Calculated properties

With r²SCAN, we obtain for the Y₃Ag₂Si₄(010) surface (C2/m) (6.3 Å thick film) a density of states within about 0.2 eV of the Fermi level of 0.462 states/eV per atom.